DFT results

When the reaction Mo(cht)(CO)3 → Mo(cht)(CO)2* + CO* (Mo(cht)(CO)3 = tricarbonyl(cycloheptatriene)molybdenum) on bare TiN(100) (1.16 nm² cell) is calculated with r2SCAN+rVV10, the Mo-C distance at the transition state (a bond that the reaction breaks) is 2.45 Å, the lower bound on the transition state's imaginary frequency is 63 cm-1 and the zero-point correction to the transition-state energy (relative to the separated reactants) is -0.06 eV.